Calculated properties

| Crystal | Symmetry | Method | G_H [GPa] | Young's modulus (Voigt–Reuss–Hill average) [GPa] | Frequency of the highest optical mode at Γ in the computed cell [cm-1] | Energy relative to the composition-weighted average of MgAt2 and CdAt2 in their P42/nmc forms [meV atom⁻¹] | Hill-averaged Poisson ratio |
|---|---|---|---|---|---|---|---|
| MgCd3At8 | No. 121 | PET-MAD-S 1.6+D3(BJ) (machine-learned potential) | 4.40 | 11.99 | 245.1 | 0.893 | 0.361 |